Computed values

## intermetallic Y2RuPtAl4 in Amm2, orthorhombic
DFT-r2SCAN results
states at the Fermi level per eV per atom of its element (Y 4d): 0.71
states at the Fermi level per eV per atom of its element (Ru 4d): 0.62
states at the Fermi level per eV per atom of its element (Pt 5d): 0.17
states at the Fermi level per eV per atom of its element (Al 3p): 0.40

## GdCoSi3 in I4mm
DFT-r2SCAN results
states at the Fermi level per eV per atom of its element (Gd 5d): 0.20
states at the Fermi level per eV per atom of its element (Gd 4f): 0.067
states at the Fermi level per eV per atom of its element (Co 3d): 0.37
states at the Fermi level per eV per atom of its element (Si 3p): 0.19

## SrYAg2 in Amm2
DFT-r2SCAN results
states at the Fermi level per eV per atom of its element (Sr 4d): 0.57
states at the Fermi level per eV per atom of its element (Y 4d): 1.08
states at the Fermi level per eV per atom of its element (Ag 4d): 0.029

## intermetallic Sr11Ca in P4/mmm, tetragonal
DFT-r2SCAN results
states at the Fermi level per eV per atom of its element (Sr 4d): 0.52
states at the Fermi level per eV per atom of its element (Ca 3d): 0.33